Compound	Symmetry	Functional	Result
Na2NiO2	Immm	PBE	calculated VBM–CBM gap 0.60 eV
CsCd4As3	P4/mmm, tetragonal	PBE	magnetic moment per atom 0.00 Bohr magnetons per atom